First-principles data

Calculations on MgB7 (Imma, #74) with DFT-r2SCAN yield a ΔEf of -0.2 eV atom⁻¹.
Calculations on FeNaO3 (Pnma, #62) with DFT-PBE yield a theoretical band gap of 0.0 eV.